* SrCu2Sb2 [I4/mmm]: DFT-r2SCAN plasma frequency 3.32 eV, rms Fermi velocity 5.37 ×10⁵ m/s, resistivity times mean free path 26.0 ×10⁻¹⁶ Ω m², lowest plasma frequency 3.11 eV, highest plasma frequency 3.42 eV, resistivity times mean free path along best axis 25.1 ×10⁻¹⁶ Ω m²
* monoclinic Rh₂Pt₈Ag [C2/m]: DFT-r2SCAN plasma frequency 4.34 eV, rms Fermi velocity 2.94 ×10⁵ m/s, resistivity times mean free path 9.24 ×10⁻¹⁶ Ω m², lowest plasma frequency 4.01 eV, highest plasma frequency 4.67 eV, resistivity times mean free path along best axis 8.03 ×10⁻¹⁶ Ω m²
* rhombohedral Y₄Au₂Zn [R3̄m]: DFT-r2SCAN plasma frequency 2.19 eV, rms Fermi velocity 2.88 ×10⁵ m/s, resistivity times mean free path 31.5 ×10⁻¹⁶ Ω m², lowest plasma frequency 2.03 eV, highest plasma frequency 2.26 eV, resistivity times mean free path along best axis 29.5 ×10⁻¹⁶ Ω m²
* Hf4Ti2In3N3 [C2/c]: DFT-r2SCAN plasma frequency 3.04 eV, rms Fermi velocity 3.70 ×10⁵ m/s, resistivity times mean free path 21.1 ×10⁻¹⁶ Ω m², lowest plasma frequency 2.83 eV, highest plasma frequency 3.14 eV, resistivity times mean free path along best axis 20.5 ×10⁻¹⁶ Ω m²
* monoclinic La₃Co₂Cu [P2₁/c]: DFT-r2SCAN plasma frequency 1.46 eV, rms Fermi velocity 1.77 ×10⁵ m/s, resistivity times mean free path 44.4 ×10⁻¹⁶ Ω m², lowest plasma frequency 1.27 eV, highest plasma frequency 1.59 eV, resistivity times mean free path along best axis 39.8 ×10⁻¹⁶ Ω m²
* monoclinic La₆PdTe₅ [C2/m]: r²SCAN+rVV10 plasma frequency 1.56 eV, rms Fermi velocity 2.48 ×10⁵ m/s, resistivity times mean free path 54.0 ×10⁻¹⁶ Ω m², lowest plasma frequency 1.43 eV, highest plasma frequency 1.67 eV, resistivity times mean free path along best axis 48.0 ×10⁻¹⁶ Ω m²
* monoclinic Ta₃Nb₆W [P2₁/m]: DFT-r2SCAN plasma frequency 5.50 eV, rms Fermi velocity 4.18 ×10⁵ m/s, resistivity times mean free path 7.58 ×10⁻¹⁶ Ω m², lowest plasma frequency 5.40 eV, highest plasma frequency 5.61 eV, resistivity times mean free path along best axis 7.14 ×10⁻¹⁶ Ω m²
* orthorhombic CaRhGa₂ [Pnma]: DFT-r2SCAN plasma frequency 2.27 eV, rms Fermi velocity 3.43 ×10⁵ m/s, resistivity times mean free path 34.7 ×10⁻¹⁶ Ω m², lowest plasma frequency 2.00 eV, highest plasma frequency 2.66 eV, resistivity times mean free path along best axis 27.8 ×10⁻¹⁶ Ω m²
* orthorhombic SrPdGa₃ [Cmcm]: DFT-r2SCAN plasma frequency 4.04 eV, rms Fermi velocity 6.78 ×10⁵ m/s, resistivity times mean free path 21.8 ×10⁻¹⁶ Ω m², lowest plasma frequency 3.63 eV, highest plasma frequency 4.39 eV, resistivity times mean free path along best axis 19.4 ×10⁻¹⁶ Ω m²
* hexagonal TiV₂B₆ [P6/mmm]: DFT-r2SCAN plasma frequency 5.23 eV, rms Fermi velocity 5.11 ×10⁵ m/s, resistivity times mean free path 9.69 ×10⁻¹⁶ Ω m², lowest plasma frequency 5.17 eV, highest plasma frequency 5.34 eV, resistivity times mean free path along best axis 9.55 ×10⁻¹⁶ Ω m²
* SrAcZn2 [Fm-3m]: DFT-r2SCAN plasma frequency 4.65 eV, rms Fermi velocity 6.73 ×10⁵ m/s, resistivity times mean free path 16.1 ×10⁻¹⁶ Ω m²
* orthorhombic IrGe₂ [Cmce]: DFT-r2SCAN plasma frequency 5.00 eV, rms Fermi velocity 6.96 ×10⁵ m/s, resistivity times mean free path 14.9 ×10⁻¹⁶ Ω m², lowest plasma frequency 3.18 eV, highest plasma frequency 5.71 eV, resistivity times mean free path along best axis 11.8 ×10⁻¹⁶ Ω m²